Au2AgZn4 in R-3m, (0001) surface, 20.7 Å film; r2SCAN+SOC; E_vac − EF: 4.20 eV
orthorhombic SrRh2Ga2(010) surface in #70, 5.2 Å film; vdW-DF-cx; E_vac − EF: 3.56 eV